Relaxed structures from a DFT study of As on Ga's site near the interface of HfO2 on GaAs(110)

They can include metastable forms and reference structures, such as a clean host or a free molecule. Learned potentials proposed many of the starting structures, and made any amorphous part.

A periodic cell (As49Ga47H4Hf39O78, charge -2), relaxed in r2SCAN:
217
Lattice="11.3358 0 0 0 12.0234 0 -0.0142 0.5917 27.5038" pbc="T T T"
Ga 8.239 2.285 0.131
As 1.222 0.106 0.293
As 6.913 4.391 0.278
Ga 2.781 2.063 0.411
As 1.268 4.067 0.407
Ga 8.705 10.395 0.491
Ga 8.511 6.193 0.636
As 7.341 8.345 0.642
Ga 2.659 10.165 0.579
As 1.276 8.096 0.713
Ga 2.607 6.039 0.799
Ga 5.82 0.22 2.155
As 9.819 2.193 2.208
As 4.316 10.27 2.349
Ga 0.007 0.234 2.417
As 4.245 2.131 2.374
Ga 5.613 4.166 2.381
Ga 11.293 4.116 2.483
As 4.297 6.214 2.496
Ga 5.673 8.25 2.481
As 9.977 10.241 2.543
As 9.959 6.183 2.561
Ga 0.006 8.218 2.811
As 7.034 0.201 4.31
Ga 8.502 2.164 4.311
As 1.455 0.206 4.404
Ga 2.899 2.176 4.431
As 7.02 4.124 4.381
As 1.484 4.196 4.399
Ga 8.399 6.127 4.443
Ga 2.83 10.15 4.361
Ga 8.443 10.252 4.433
Ga 2.797 6.316 4.477
As 7.074 8.202 4.477
As 1.363 8.258 4.791
As 9.928 2.17 6.341
Ga 0.025 0.19 6.408
Ga 5.684 0.174 6.375
Ga 0.014 4.157 6.365
Ga 5.666 4.166 6.447
As 9.753 5.992 6.422
As 4.249 10.218 6.399
As 9.801 10.369 6.424
As 4.255 2.164 6.465
As 4.272 6.179 6.463
Ga 5.653 8.207 6.482
As 10.799 8.167 7.198
Ga 8.488 2.165 8.349
As 1.447 4.207 8.372
As 7.091 12.173 8.389
Ga 2.815 2.168 8.463
As 7.04 4.143 8.483
Ga 8.47 6.147 8.459
Ga 2.916 6.181 8.512
As 7.082 8.185 8.472
Ga 2.888 10.233 8.451
Ga 8.547 10.157 8.48
As 1.402 12.19 8.473
As 1.599 8.194 8.643
As 9.974 2.2 10.33
Ga 0.056 4.201 10.364
As 9.938 6.181 10.437
Ga 5.633 8.223 10.45
Ga 5.666 12.211 10.361
As 4.19 2.144 10.507
Ga 5.618 4.125 10.479
Ga 0.102 8.136 10.533
As 10.009 10.137 10.495
As 4.219 10.235 10.499
Ga 0.01 12.195 10.528
As 4.28 6.17 10.561
As 7.295 12.189 12.217
Ga 8.525 2.27 12.269
Ga 8.4 6.208 12.349
As 1.509 4.169 12.35
As 7.051 4.177 12.457
As 7.032 8.226 12.452
Ga 8.587 10.117 12.482
Ga 2.74 10.192 12.501
Ga 2.88 2.118 12.599
As 1.452 8.104 12.622
As 1.351 12.211 12.646
Ga 2.971 6.138 12.673
Ga 5.683 12.102 13.93
As 10.03 2.327 14.247
Ga 11.316 4.497 14.169
As 9.661 6.239 14.427
As 4.166 10.231 14.421
Ga 5.706 4.154 14.524
Ga 5.667 8.246 14.511
Ga 11.187 8.192 14.452
As 4.344 2.06 14.574
Ga 11.124 12.199 14.631
As 9.775 10.183 14.71
As 4.319 6.176 14.781
H 8.95 2.367 15.308
O 1.159 5.048 15.45
O 6.5 11.696 15.601
H 6.606 8.482 15.738
O 7.033 4.12 15.97
O 0.409 8.015 16.363
O 0.089 0.705 16.529
Hf 4.377 11.941 16.61
Hf 8.335 5.611 16.735
Hf 1.569 6.261 16.835
O 8.661 7.911 17.227
O 9.081 3.826 17.316
Hf 10.242 9.081 17.335
O 6.54 6.307 17.434
Hf 7.237 11.615 17.388
O 3.091 1.197 17.479
O 5.863 1.201 17.479
O 2.742 10.759 17.482
Hf 10.402 2.331 17.627
Hf 6.933 2.871 17.627
O 3.242 7.502 17.635
O 8.539 1.317 17.704
O 2.894 4.927 17.725
O 5.384 10.518 17.774
O 8.986 10.673 17.835
O 5.099 3.788 17.853
Hf 4.643 5.955 17.999
O 0.249 5.542 18.069
Hf 1.306 12.193 18.065
O 1.088 2.481 18.203
Hf 3.22 3.03 18.386
Hf 3.717 9.306 18.477
O 8.723 5.958 18.749
O 0.084 10.43 18.68
Hf 7.428 7.579 18.929
O 10.82 0.95 19.138
O 10.627 7.952 19.068
O 5.286 7.771 19.23
O 7.249 11.807 19.5
Hf 9.326 11.719 19.609
O 7.164 3.236 19.662
O 10.427 3.481 19.685
Hf 10.551 5.948 19.651
O 2.162 9.079 19.864
O 7.695 9.286 19.888
O 1.939 0.684 19.991
O 4.358 2.149 20.042
O 4.931 5.24 19.978
O 2.268 3.753 20.058
O 4.214 10.375 20.219
Hf 0.725 2.424 20.434
Hf 0.17 9.167 20.375
Hf 6.287 10.488 20.656
O 7.257 6.833 20.832
Hf 8.786 3.411 20.934
O 8.93 1.268 20.976
Hf 5.538 3.464 20.973
O 0.679 6.401 21.045
O 10.136 10.616 21.087
Hf 3.498 0.603 21.246
O 9.415 5.301 21.241
Hf 5.267 6.799 21.266
O 3.295 7.075 21.446
Hf 2.269 5.176 21.56
O 5.426 12.108 21.626
O 10.049 8.05 21.691
Hf 3.132 9.172 21.745
O 5.297 8.832 21.88
O 0.166 1.292 22.081
O 0.888 3.711 22.107
O 7.225 4.348 22.124
O 4.116 4.297 22.245
O 1.147 8.929 22.233
O 7.542 10.867 22.344
O 2.897 1.885 22.577
Hf 8.183 6.277 22.591
O 3.053 11.068 22.565
O 5.93 2.322 22.706
Hf 9.203 9.583 22.749
Hf 9.671 0.9 22.866
O 9.333 3 22.852
Hf 0.209 7.261 23.076
O 5.877 6.512 23.185
O 7.744 8.28 23.347
O 1.79 5.898 23.381
Hf 6.261 12.282 23.417
O 9.999 6.065 23.625
Hf 0.94 2.435 23.745
O 10.033 11.152 23.797
Hf 5.795 8.651 23.922
O 3.535 8.825 23.942
O 7.918 1.148 24.045
Hf 4.232 3.052 23.965
Hf 7.619 3.196 24.022
O 10.27 8.614 24.184
O 5.541 10.608 24.302
O 4.587 0.963 24.489
O 7.818 5.342 24.489
O 10.712 1.458 24.61
Hf 3.403 11.391 24.56
O 1.725 12.468 24.657
O 2.427 3.231 24.82
O 4.02 5.045 24.798
O 0.187 4.228 24.875
O 5.932 3.532 25.015
Hf 5.832 5.684 25.224
O 0.89 7.286 25.161
Hf 2.042 5.265 25.295
O 0.976 9.898 25.31
Hf 9.832 5.101 25.391
Hf 11.311 11.682 25.406
O 5.684 7.624 25.57
Hf 2.553 8.551 25.69
O 8.833 3.385 25.766
Hf 10.74 8.591 26.104
O 3.43 10.33 26.306
O 3.117 6.773 26.416
O 9.742 6.809 26.559
O 10.018 10.447 26.583
H 3.835 2.641 26.765
H 6.436 8.924 26.944
As 7.057 0.732 27.477

A periodic cell (As49Ga47H4Hf39O78, charge -2), relaxed in r2SCAN:
217
Lattice="11.3358 0 0 0 12.0234 0 -0.0142 0.5917 27.5038" pbc="T T T"
Ga 8.262 2.277 0.116
As 1.231 0.092 0.304
As 6.936 4.361 0.261
Ga 2.77 2.061 0.418
As 1.272 4.07 0.412
Ga 8.701 10.384 0.47
Ga 8.501 6.189 0.621
Ga 2.634 10.113 0.59
As 1.223 8.086 0.668
As 7.331 8.339 0.653
Ga 2.581 6.077 0.796
Ga 5.829 0.227 2.124
As 9.826 2.19 2.225
Ga 5.641 4.142 2.349
As 4.344 10.302 2.341
Ga 0.014 0.227 2.416
As 4.242 2.126 2.384
Ga 11.301 4.115 2.477
As 4.336 6.16 2.469
Ga 5.655 8.243 2.499
As 9.908 6.135 2.573
As 9.908 10.294 2.568
Ga 10.872 8.225 3.373
As 1.918 8.239 3.786
As 6.983 0.242 4.326
Ga 8.489 2.169 4.319
As 1.435 0.218 4.44
Ga 2.893 2.184 4.449
As 6.988 4.106 4.404
As 1.459 4.194 4.427
Ga 2.937 10.29 4.417
Ga 8.369 6.087 4.478
Ga 2.913 6.2 4.504
As 7.081 8.204 4.482
Ga 8.38 10.312 4.472
As 11.106 8.198 5.82
As 9.926 2.186 6.347
Ga 5.657 0.188 6.397
Ga 0.005 4.203 6.412
Ga 0.004 0.172 6.459
As 4.237 2.178 6.497
Ga 5.649 4.176 6.471
As 9.793 6.126 6.45
As 4.266 6.195 6.543
Ga 5.659 8.214 6.469
As 4.244 10.219 6.485
As 9.813 10.264 6.451
Ga 8.514 2.183 8.366
As 1.455 4.227 8.396
As 7.116 12.186 8.378
Ga 2.797 2.172 8.482
As 7.08 4.172 8.472
Ga 8.488 6.193 8.506
As 1.34 8.185 8.451
As 7.074 8.205 8.488
Ga 2.786 10.125 8.498
Ga 8.541 10.174 8.538
As 1.406 12.178 8.497
Ga 2.819 6.289 8.556
As 9.979 2.207 10.348
Ga 0.054 4.215 10.37
Ga 5.671 12.198 10.352
As 4.219 2.155 10.492
Ga 5.621 4.167 10.458
As 9.948 6.203 10.477
Ga 0.152 8.145 10.532
Ga 5.639 8.236 10.477
As 10.017 10.137 10.532
As 4.206 10.227 10.488
Ga 0.013 12.201 10.537
As 4.268 6.2 10.553
As 7.286 12.187 12.218
Ga 8.507 2.276 12.266
As 1.521 4.176 12.344
As 7.038 4.189 12.449
Ga 8.396 6.214 12.367
As 7.03 8.23 12.476
Ga 8.58 10.12 12.501
Ga 2.75 10.206 12.507
Ga 2.902 2.13 12.592
As 1.469 8.112 12.626
As 1.365 12.225 12.645
Ga 2.983 6.145 12.677
Ga 5.682 12.106 13.941
As 10.026 2.332 14.224
Ga -0.008 4.497 14.163
As 9.675 6.241 14.427
Ga 11.192 8.195 14.445
As 4.164 10.235 14.428
Ga 5.705 4.157 14.529
Ga 5.658 8.249 14.528
As 4.344 2.064 14.576
Ga 11.133 12.216 14.629
As 9.793 10.188 14.698
As 4.316 6.177 14.784
H 8.97 2.38 15.309
O 1.165 5.048 15.446
O 6.509 11.696 15.599
H 6.597 8.487 15.754
O 7.037 4.124 15.959
O 0.408 8.018 16.349
O 0.086 0.715 16.52
Hf 4.374 11.936 16.62
Hf 8.337 5.618 16.74
Hf 1.564 6.257 16.841
O 8.662 7.905 17.221
O 9.078 3.826 17.312
Hf 10.242 9.077 17.338
O 6.537 6.304 17.428
Hf 7.237 11.618 17.391
O 3.083 1.195 17.471
O 5.858 1.202 17.475
O 2.741 10.757 17.485
Hf 10.397 2.333 17.643
Hf 6.931 2.872 17.621
O 3.234 7.497 17.636
O 8.531 1.321 17.691
O 2.889 4.926 17.727
O 5.095 3.789 17.839
O 5.382 10.519 17.772
O 8.987 10.673 17.826
Hf 4.641 5.952 18.002
O 0.231 5.535 18.057
Hf 1.3 12.189 18.063
O 1.083 2.474 18.201
Hf 3.218 3.025 18.384
Hf 3.712 9.3 18.486
O 8.717 5.958 18.747
O 0.083 10.423 18.673
Hf 7.421 7.578 18.931
O 10.813 0.938 19.134
O 10.629 7.948 19.059
O 5.283 7.767 19.223
O 7.248 11.803 19.497
Hf 9.323 11.705 19.618
O 7.164 3.233 19.653
O 10.423 3.468 19.677
Hf 10.548 5.946 19.652
O 2.162 9.077 19.863
O 7.701 9.287 19.876
O 1.938 0.679 19.982
O 4.359 2.145 20.029
O 4.935 5.237 19.97
O 2.265 3.744 20.053
O 4.219 10.366 20.22
Hf 0.724 2.415 20.438
Hf 0.173 9.158 20.378
Hf 6.289 10.481 20.663
O 7.255 6.831 20.829
Hf 8.783 3.405 20.932
O 8.93 1.26 20.971
Hf 5.538 3.456 20.969
O 0.682 6.396 21.029
O 10.141 10.605 21.089
Hf 3.496 0.597 21.243
O 9.413 5.294 21.233
Hf 5.264 6.79 21.272
O 3.295 7.069 21.442
Hf 2.267 5.17 21.552
O 5.423 12.101 21.625
O 10.047 8.038 21.683
Hf 3.135 9.169 21.76
O 5.303 8.822 21.876
O 0.163 1.282 22.079
O 0.881 3.705 22.1
O 7.224 4.345 22.118
O 4.117 4.292 22.231
O 1.148 8.915 22.226
O 7.546 10.865 22.337
O 3.032 11.073 22.549
O 2.891 1.891 22.559
Hf 8.181 6.275 22.591
O 5.93 2.318 22.696
O 9.329 2.994 22.847
Hf 9.204 9.568 22.757
Hf 9.666 0.892 22.867
Hf 0.21 7.255 23.076
O 5.875 6.501 23.185
O 7.737 8.273 23.343
O 1.79 5.882 23.369
Hf 6.255 12.276 23.419
O 9.996 6.055 23.618
Hf 0.94 2.427 23.746
O 10.02 11.148 23.801
Hf 5.773 8.649 23.931
O 3.544 8.861 23.941
O 7.912 1.145 24.045
Hf 4.228 3.038 23.954
Hf 7.618 3.192 24.02
O 10.283 8.606 24.175
O 5.558 10.605 24.313
O 4.571 0.945 24.468
O 7.817 5.333 24.488
O 10.71 1.453 24.603
Hf 3.384 11.358 24.558
O 1.73 12.482 24.658
O 2.429 3.222 24.82
O 4.022 5.031 24.772
O 0.189 4.222 24.874
O 5.929 3.516 25.011
O 0.893 7.268 25.138
Hf 5.826 5.674 25.216
O 0.987 9.919 25.244
Hf 2.047 5.261 25.285
Hf 9.838 5.101 25.389
Hf 11.316 11.672 25.395
O 5.694 7.611 25.574
Hf 2.527 8.538 25.747
O 8.846 3.376 25.762
Hf 10.763 8.585 26.113
O 3.44 10.331 26.312
O 3.131 6.739 26.398
O 9.746 6.805 26.564
O 10.027 10.448 26.59
H 3.835 2.648 26.785
H 6.425 8.914 26.955
As 7.07 0.741 27.462

A periodic cell (As49Ga47H4Hf39O78, charge -1, net moment 1 μB), relaxed in r2SCAN:
217
Lattice="11.3358 0 0 0 12.0234 0 -0.0142 0.5917 27.5038" pbc="T T T"
Ga 8.22 2.276 0.122
As 1.234 0.105 0.298
As 6.907 4.382 0.283
Ga 2.802 2.056 0.417
As 1.294 4.057 0.417
Ga 8.703 10.384 0.492
Ga 8.509 6.18 0.632
As 7.342 8.333 0.642
Ga 2.659 10.156 0.576
As 1.281 8.088 0.716
Ga 2.617 6.038 0.797
Ga 5.826 0.201 2.172
As 9.819 2.187 2.196
Ga 0.01 0.231 2.411
As 4.269 2.125 2.386
Ga 5.627 4.172 2.392
As 4.311 10.252 2.359
Ga 11.297 4.107 2.47
As 4.306 6.213 2.497
Ga 5.684 8.244 2.483
As 9.984 10.234 2.543
As 9.967 6.176 2.551
Ga 0.008 8.21 2.799
As 7.055 0.19 4.323
Ga 8.508 2.163 4.297
As 1.458 0.201 4.404
Ga 2.905 2.172 4.426
As 7.044 4.134 4.394
As 1.487 4.187 4.388
Ga 8.427 6.14 4.44
Ga 2.824 10.147 4.37
Ga 8.463 10.236 4.439
Ga 2.8 6.306 4.468
As 7.084 8.2 4.483
As 1.366 8.24 4.776
As 9.926 2.176 6.334
Ga 0.045 0.209 6.415
Ga 5.679 0.179 6.363
Ga 0.045 4.147 6.363
Ga 5.669 4.171 6.439
As 9.817 6.021 6.422
As 4.254 10.217 6.394
As 9.838 10.351 6.447
As 4.259 2.17 6.46
As 4.276 6.184 6.453
Ga 5.661 8.209 6.482
As 10.723 8.181 7.353
As 7.075 0.184 8.384
Ga 8.5 2.183 8.35
As 1.452 4.197 8.377
Ga 2.883 10.247 8.433
Ga 2.833 2.17 8.464
As 7.046 4.154 8.471
Ga 8.476 6.149 8.461
Ga 2.911 6.17 8.488
As 7.094 8.2 8.468
Ga 8.514 10.215 8.498
As 1.406 12.203 8.48
As 1.576 8.195 8.623
As 9.976 2.204 10.328
Ga 0.059 4.204 10.367
As 9.939 6.181 10.445
Ga 5.645 8.232 10.447
Ga 5.66 12.213 10.365
As 4.203 2.155 10.503
Ga 5.617 4.151 10.468
As 4.271 6.193 10.542
As 4.212 10.23 10.484
As 10.004 10.151 10.5
Ga 0.015 12.203 10.536
Ga 0.097 8.143 10.566
As 7.288 12.191 12.215
Ga 8.514 2.277 12.257
As 1.513 4.175 12.344
As 7.044 4.187 12.448
Ga 8.397 6.213 12.353
As 7.031 8.23 12.451
Ga 8.581 10.124 12.487
Ga 2.744 10.209 12.503
Ga 2.889 2.131 12.6
As 1.464 8.114 12.627
As 1.357 12.225 12.645
Ga 2.974 6.142 12.668
Ga 5.681 12.109 13.935
As 10.023 2.335 14.224
Ga 11.318 4.503 14.162
As 9.664 6.246 14.421
Ga 11.181 8.198 14.446
As 4.168 10.235 14.418
Ga 5.703 4.16 14.525
Ga 5.664 8.248 14.508
As 4.343 2.066 14.574
Ga 11.122 12.215 14.631
As 9.78 10.189 14.696
As 4.315 6.182 14.769
H 8.954 2.385 15.294
O 1.161 5.059 15.438
O 6.499 11.697 15.6
H 6.608 8.481 15.73
O 7.03 4.128 15.962
O 0.406 8.022 16.346
O 0.084 0.717 16.523
Hf 4.375 11.941 16.616
Hf 8.332 5.62 16.738
Hf 1.565 6.262 16.835
O 8.661 7.907 17.223
O 9.075 3.829 17.312
Hf 10.24 9.079 17.337
O 6.535 6.308 17.433
Hf 7.237 11.622 17.388
O 3.086 1.199 17.476
O 5.859 1.205 17.476
O 2.737 10.76 17.482
Hf 10.396 2.337 17.64
Hf 6.93 2.876 17.624
O 3.238 7.501 17.634
O 8.535 1.321 17.697
O 2.891 4.928 17.72
O 5.38 10.521 17.776
O 8.984 10.673 17.825
O 5.096 3.792 17.851
Hf 4.641 5.955 18.006
O 0.237 5.54 18.058
Hf 1.301 12.197 18.064
O 1.085 2.478 18.204
Hf 3.216 3.031 18.386
Hf 3.711 9.306 18.479
O 8.719 5.96 18.749
O 0.074 10.431 18.681
Hf 7.423 7.58 18.932
O 10.815 0.948 19.138
O 10.63 7.95 19.063
O 5.282 7.771 19.231
O 7.252 11.806 19.498
Hf 10.549 5.944 19.649
Hf 9.327 11.711 19.61
O 7.162 3.234 19.661
O 10.423 3.476 19.681
O 2.158 9.079 19.864
O 7.698 9.287 19.886
O 1.936 0.681 19.989
O 4.352 2.149 20.041
O 4.927 5.239 19.979
O 2.262 3.754 20.057
O 4.21 10.375 20.22
Hf 0.723 2.42 20.438
Hf 0.168 9.164 20.378
Hf 6.284 10.488 20.654
O 7.254 6.832 20.832
Hf 8.783 3.405 20.935
O 8.931 1.263 20.977
Hf 5.535 3.46 20.971
O 0.675 6.397 21.043
O 10.135 10.613 21.091
Hf 3.495 0.597 21.244
O 9.412 5.296 21.237
Hf 5.263 6.798 21.269
O 3.291 7.072 21.447
Hf 2.266 5.173 21.561
O 5.426 12.109 21.621
O 10.048 8.046 21.689
Hf 3.13 9.169 21.745
O 5.296 8.83 21.88
O 0.165 1.288 22.086
O 0.887 3.707 22.111
O 7.223 4.344 22.123
O 4.114 4.292 22.244
O 1.145 8.925 22.236
O 7.539 10.861 22.343
O 2.896 1.879 22.579
Hf 8.181 6.271 22.588
O 3.055 11.065 22.569
O 5.933 2.321 22.708
Hf 9.2 9.58 22.749
Hf 9.669 0.896 22.868
O 9.329 2.997 22.857
Hf 0.205 7.256 23.074
O 5.875 6.508 23.186
O 7.744 8.273 23.346
O 1.784 5.895 23.382
Hf 6.26 12.278 23.414
O 9.996 6.058 23.623
Hf 0.939 2.429 23.749
O 10.031 11.147 23.802
Hf 5.798 8.65 23.921
O 3.536 8.817 23.94
O 7.915 1.143 24.049
Hf 4.228 3.049 23.964
Hf 7.609 3.189 24.018
O 10.264 8.607 24.187
O 5.539 10.605 24.303
O 4.589 0.962 24.491
O 7.816 5.333 24.488
O 10.71 1.454 24.615
Hf 3.407 11.392 24.561
O 1.721 12.461 24.663
O 2.426 3.225 24.827
O 4.015 5.043 24.793
O 0.184 4.224 24.884
O 5.927 3.531 25.018
Hf 5.826 5.683 25.216
O 0.888 7.282 25.167
Hf 2.038 5.259 25.294
O 0.969 9.889 25.319
Hf 9.825 5.094 25.388
Hf 11.309 11.678 25.406
O 5.686 7.622 25.57
Hf 2.554 8.545 25.68
O 8.824 3.377 25.78
Hf 10.736 8.585 26.101
O 3.426 10.323 26.306
O 3.118 6.771 26.416
O 9.741 6.797 26.561
O 10.015 10.44 26.593
H 3.853 2.63 26.772
H 6.429 8.91 26.95
As 7.048 0.715 27.487

A periodic cell (As49Ga47H4Hf39O78, charge -1, net moment 1 μB), relaxed in r2SCAN:
217
Lattice="11.3358 0 0 0 12.0234 0 -0.0142 0.5917 27.5038" pbc="T T T"
Ga 8.233 2.277 0.12
As 1.231 0.107 0.298
As 6.903 4.372 0.276
Ga 2.805 2.059 0.429
As 1.284 4.049 0.413
Ga 8.691 10.386 0.485
Ga 8.496 6.169 0.637
As 7.338 8.328 0.645
Ga 2.655 10.161 0.574
As 1.279 8.086 0.706
Ga 2.604 6.027 0.798
Ga 5.836 0.228 2.164
As 9.814 2.188 2.209
As 4.339 10.273 2.329
Ga 0.013 0.239 2.412
As 4.263 2.139 2.406
Ga 5.653 4.173 2.403
Ga 11.302 4.106 2.472
As 4.313 6.202 2.483
Ga 5.686 8.242 2.494
As 9.912 6.13 2.585
As 9.946 10.261 2.559
Ga 11.206 8.187 2.687
As 7.04 0.2 4.324
Ga 8.5 2.171 4.322
As 1.42 0.205 4.432
Ga 2.888 2.164 4.45
As 1.431 4.154 4.438
As 7.059 4.152 4.411
As 1.557 8.198 4.41
Ga 2.899 10.252 4.357
Ga 2.872 6.137 4.487
As 7.084 8.164 4.481
Ga 8.407 10.223 4.458
Ga 8.499 6.127 4.612
As 9.927 2.254 6.339
Ga 5.675 0.172 6.372
Ga 5.678 4.158 6.449
Ga 11.253 4.32 6.4
As 10.038 6.427 6.449
As 4.244 10.207 6.426
Ga 11.31 0.236 6.452
As 4.254 2.164 6.477
As 4.284 6.18 6.493
Ga 5.673 8.217 6.476
As 0.635 9.086 6.543
As 9.783 10.347 6.456
Ga 8.507 2.192 8.344
As 1.428 4.181 8.36
Ga 8.559 6.171 8.353
As 7.101 12.196 8.374
Ga 2.815 2.163 8.474
As 7.091 4.186 8.454
Ga 2.9 6.119 8.528
As 7.088 8.171 8.478
Ga 2.859 10.213 8.478
Ga 8.494 10.175 8.515
As 1.398 12.191 8.488
As 1.573 8.136 8.684
As 9.976 2.204 10.333
Ga 0.063 4.207 10.363
As 9.907 6.161 10.433
Ga 5.685 12.219 10.361
As 4.229 2.168 10.486
Ga 5.654 4.165 10.454
Ga 5.65 8.234 10.459
As 4.239 10.244 10.498
As 9.999 10.152 10.501
Ga 0.021 12.209 10.537
As 4.288 6.188 10.555
Ga 0.035 8.114 10.568
As 7.295 12.192 12.222
Ga 8.521 2.275 12.265
As 1.516 4.169 12.34
Ga 8.392 6.207 12.354
As 7.047 4.18 12.455
As 7.031 8.224 12.465
Ga 8.575 10.117 12.49
Ga 2.752 10.207 12.495
Ga 2.905 2.131 12.583
As 1.46 8.113 12.596
As 1.368 12.225 12.641
Ga 2.972 6.136 12.664
Ga 5.678 12.101 13.934
As 10.033 2.331 14.228
Ga 11.325 4.499 14.161
As 9.67 6.242 14.417
Ga 11.186 8.195 14.433
As 4.16 10.229 14.423
Ga 5.7 4.156 14.526
Ga 5.659 8.247 14.518
As 4.342 2.062 14.572
Ga 11.136 12.213 14.626
As 9.79 10.188 14.689
As 4.31 6.18 14.772
H 8.965 2.376 15.301
O 1.168 5.057 15.435
O 6.496 11.689 15.599
H 6.6 8.481 15.744
O 7.031 4.126 15.962
O 0.411 8.02 16.336
O 0.088 0.712 16.523
Hf 4.375 11.939 16.614
Hf 8.335 5.616 16.734
Hf 1.569 6.261 16.831
O 8.665 7.906 17.219
O 9.077 3.826 17.311
Hf 10.244 9.077 17.329
O 6.538 6.307 17.432
Hf 7.236 11.617 17.386
O 3.089 1.197 17.477
O 5.862 1.203 17.472
O 2.739 10.759 17.481
Hf 10.399 2.333 17.633
Hf 6.932 2.873 17.622
O 3.24 7.5 17.633
O 8.538 1.318 17.697
O 2.892 4.927 17.721
O 5.382 10.52 17.778
O 8.984 10.668 17.823
O 5.098 3.789 17.85
Hf 4.642 5.953 18.003
O 0.24 5.539 18.054
Hf 1.304 12.195 18.063
O 1.087 2.478 18.202
Hf 3.218 3.03 18.384
Hf 3.713 9.305 18.477
O 8.721 5.959 18.745
O 0.077 10.431 18.677
Hf 7.427 7.579 18.927
O 10.817 0.948 19.135
O 10.633 7.949 19.058
O 5.284 7.77 19.229
O 7.252 11.805 19.495
Hf 10.551 5.942 19.645
Hf 9.328 11.712 19.604
O 7.163 3.233 19.659
O 10.426 3.477 19.68
O 2.159 9.077 19.862
O 7.697 9.285 19.886
O 1.936 0.681 19.989
O 4.353 2.147 20.042
O 4.926 5.237 19.979
O 2.264 3.752 20.056
O 4.209 10.375 20.219
Hf 0.724 2.42 20.435
Hf 0.168 9.164 20.372
Hf 6.284 10.488 20.651
O 7.256 6.829 20.828
Hf 8.785 3.404 20.931
O 8.932 1.262 20.974
Hf 5.536 3.459 20.97
O 0.676 6.394 21.042
O 10.135 10.613 21.087
Hf 3.496 0.596 21.244
O 9.413 5.295 21.234
Hf 5.265 6.8 21.262
O 3.292 7.071 21.445
Hf 2.269 5.172 21.558
O 5.426 12.107 21.622
O 10.048 8.046 21.684
Hf 3.129 9.168 21.742
O 5.296 8.831 21.877
O 0.166 1.287 22.084
O 0.89 3.705 22.11
O 7.224 4.342 22.122
O 4.113 4.288 22.245
O 1.144 8.924 22.232
O 7.538 10.861 22.342
O 2.896 1.876 22.581
Hf 8.181 6.269 22.585
O 3.054 11.064 22.57
O 5.933 2.318 22.707
Hf 9.199 9.579 22.743
Hf 9.669 0.895 22.864
O 9.33 2.994 22.853
Hf 0.204 7.253 23.067
O 5.876 6.506 23.181
O 7.743 8.273 23.342
O 1.787 5.895 23.38
Hf 6.26 12.276 23.414
O 9.996 6.058 23.621
Hf 0.94 2.428 23.747
O 10.03 11.145 23.8
Hf 5.798 8.648 23.918
O 3.535 8.814 23.936
O 7.916 1.141 24.047
Hf 4.228 3.047 23.963
Hf 7.611 3.188 24.016
O 10.26 8.605 24.181
O 5.537 10.603 24.303
O 4.589 0.961 24.492
O 7.817 5.332 24.487
O 10.71 1.452 24.612
Hf 3.406 11.392 24.56
O 1.72 12.458 24.665
O 2.426 3.223 24.828
O 4.014 5.044 24.795
O 0.185 4.224 24.881
O 5.927 3.53 25.015
Hf 5.827 5.681 25.211
O 0.882 7.279 25.161
Hf 2.037 5.257 25.291
O 0.963 9.886 25.312
Hf 9.826 5.096 25.387
Hf 11.305 11.676 25.403
O 5.683 7.62 25.567
Hf 2.547 8.542 25.668
O 8.829 3.378 25.777
Hf 10.73 8.582 26.093
O 3.416 10.318 26.305
O 3.108 6.773 26.42
O 9.739 6.798 26.567
O 10.011 10.437 26.596
H 3.853 2.63 26.782
H 6.429 8.902 26.949
As 7.048 0.726 27.477
